BT2 (Pnma, orthorhombic) by derived from the RPA on formation and cohesion (on r²SCAN's orbitals) -> formation energy per oxygen atom in the random phase approximation -5.30 eV
Mn17Fe12 (I-43m), (110) surface by r2SCAN meta-GGA -> surface energy γ 1.72 J/m2
LiNi3AlO5 (Cm) by HSE06 hybrid DFT -> calculated E_gap 4.88 eV
SrGe(BO₃)₂ (R3̄, rhombohedral) by r2SCAN meta-GGA -> density ρ 4.26 g/cm3, energy relative to competing phases 14 meV/atom, cohesive energy of the solid 6.10 eV/atom